First-principles data

crystal & system & functional & remark & result \\
\hline
wurtzite AlN doped with O (6.25% of anion sites), charge-compensated by cation vacancies (2.08% of cation sites) & (0001) film at +3% biaxial strain, Al47N45O3 cell & r2SCAN meta-GGA & not checked against measurements & κ$_{⊥}$ (static, perpendicular to c, fixed strain) 8.10; static dielectric constant parallel to c at constant strain, ε$_{∥}$^S 10.22 \\
pristine (111) facet of Cu & ordered monolayer of the thiol C11H24OS (R-SH → RS* + ½ H2, R = 11-hydroxyundecyl), 4.55 molecules per nm², 1 per cell & BEEF-vdW on rev-vdW-DF2 geometries & this kind of calculation missed its lab check; without the metal adatoms that real thiolates bind; such changes were mostly too negative & ΔWF upon coating -0.60 eV \\
In-Ga-Zn oxide (amorphous, 5:1:6 metal atomic ratio) & O atom (bonded to 1 In and 3 Zn; 3.33 Å from the defect) at an O vacancy holding one H (charge -1; as H on metal; the missing O was bonded to 1 In and 3 Zn; nearest metals Zn at 1.6 Å, Zn at 1.8 Å, In at 2.0 Å, Zn at 2.2 Å and Zn at 3.1 Å) & r2SCAN meta-GGA & not checked against measurements; a learned potential made the glass; it may ionize in a larger cell; metals trap two of the electrons, and in HSE06 such forms are almost never as stable as charge +1; without the cell's charged background, about 0.2 eV higher per unit of positive charge; with the core hole its sign may differ & initial-state O 1s core-level shift (CLS) from the mean O binding energy in the defect-free film 0.10 eV; initial-state ΔBE(O 1s) vs. the same atom without the defect 0.06 eV \\
an adlayer of CH on Al-terminated γ-TiAl(110) & 1.37 nm² cell & r2SCAN+rVV10//rev-vdW-DF2 & not checked against measurements; the slab's lower magnetic state isn't used & adlayer formation energy per adsorbate at 0.7/nm², with gaseous CH$_{4}$ and H$_{2}$ as reference states 0.75 eV; adlayer formation energy per adsorbate at 2.2/nm², with gaseous CH$_{4}$ and H$_{2}$ as reference states 0.74 eV; adlayer formation energy per adsorbate at 4.4/nm², with gaseous CH$_{4}$ and H$_{2}$ as reference states 0.89 eV; adlayer formation energy per adsorbate at 6.6/nm², with gaseous CH$_{4}$ and H$_{2}$ as reference states 1.13 eV \\